| Crystal | Space group | System | Functional | Remark | ΔEf [eV] |
|---|---|---|---|---|---|
| Nb5Ru | P4/mmm | neutral niobium vacancy (V(Nb)) (site 1 of 3), 24-atom cell, Nb-rich | DFT-HSE06 | doubtful: it includes the strain energy of another functional's geometry | 3.53 |
| InB4N4P | R3m | neutral antisite nitrogen on the phosphorus sublattice (N(P)), 40-atom cell, from the pure elements | DFT-PBEsol | - | -1.64 |
| TiCoAl4 | Amm2 | neutral interstitial carbon (C(i)), 36-atom cell, from the pure elements | vdW-DF2 | doubtful: it includes the strain energy of another functional's geometry | 1.57 |
| PtNi5Al6 | P4/mmm | neutral antisite nickel on the platinum sublattice (Ni(Pt)), 48-atom cell, from the pure elements | DFT-HSE06 | doubtful: it includes the strain energy of another functional's geometry | 0.70 |
| RbInP | C2/m | neutral interstitial fluorine (F(i)), 36-atom cell, from the pure elements | r2SCAN+D3(BJ) | - | -3.52 |
| GeSi3 | P3m1 | neutral germanium vacancy (V(Ge)) (site 2 of 2), 32-atom cell, Ge-rich | DFT-HSE06 | doubtful: it includes the strain energy of another functional's geometry | 4.00 |
| germanium monosulfide | - | neutral germanium vacancy (V(Ge)) in a sheet, 32-atom cell, Ge-rich | DFT-r2SCAN | - | 2.37 |
| Ir3CuAl4 | P4/mmm | neutral N interstitial, 32-atom cell, from the pure elements | PET-OMAD-S (machine-learned potential) | - | 0.45 |
| Ca4GaSb | P4/mmm | neutral antisite gallium on the antimony sublattice (Ga(Sb)), 24-atom cell, from the pure elements | PET-MAD-S 1.6 (machine-learned potential) | - | 2.48 |
| Sr3Ta2TiO9 | P-3m1 | neutral strontium vacancy (V(Sr)) (site 1 of 2), 45-atom cell, from the pure elements | DFT-r2SCAN | - | 1.83 |
| Ti3SiO8 | P2/m | neutral antisite titanium on the silicon sublattice (Ti(Si)), 48-atom cell, from the pure elements | DFT-HSE06 | doubtful: it includes the strain energy of another functional's geometry | -1.75 |
| Mg3Ir2RhSn3 | P-62m | neutral iridium vacancy (V(Ir)), 27-atom cell, from the pure elements | rev-vdW-DF2 | doubtful: it includes the strain energy of another functional's geometry | 0.99 |